Computed values

compound & symmetry & functional & energy separation ΔE to the next valence band [eV] \\
\hline
O1 Rb2 S2 Zn2 & C2/m & r2SCAN & 0.11 \\
SrAcAgS3 & Cmcm & r2SCAN+rVV10 & 0.00 \\
Rb4OTe & Cmcm & r2SCAN+rVV10 & 0.00 \\
C$_{24}$H$_{24}$N$_6$O$_8$S$_2$Zn & P$\bar{1}$ & r2SCAN+rVV10 & 0.20 \\